First-principles data

Q: What does CCSD(T)//ωB97X-D3(BJ) give for the gas-phase dissociative electron attachment e⁻ + SiCl3(OtBu) → SiCl3 + OtBu⁻ (remark: not checked against measurements)?
A: The thermochemical threshold energy at 0 K is 3.33 eV.

Q: What does B2GP-PLYP-D3(BJ)//ωB97X-D3(BJ) give for the gas-phase dissociative ionization e⁻ + Sc(vinyl)3 → Sc(vinyl)2⁺ + C2H3 + 2 e⁻ (remark: not checked against measurements)?
A: The thermochemical threshold energy at 0 K is 9.19 eV.

Q: What does PBE0-D3(BJ)//ωB97X-D3(BJ) give for the gas-phase dissociative electron attachment e⁻ + LaCl3(PMe3) → LaCl2(PMe3)⁻ + Cl (remark: not checked against measurements; a ground state's spin is unsure)?
A: The thermochemical threshold energy at 0 K is 4.84 eV.

Task: estimate the r²SCAN-D4//ωB97X-D3(BJ) result for the gas-phase dissociative electron attachment e⁻ + RuH(hfac)(CO)2 → RuH(CO)2 + hfac⁻ (hfac: hexafluoroacetylacetonato) (remark: not checked against measurements).
Answer: thermochemical threshold energy at 0 K 0.89 eV